[r²SCAN] ScZrIn2 (Cmmm): formation energy from the elements = -0.48 eV per atom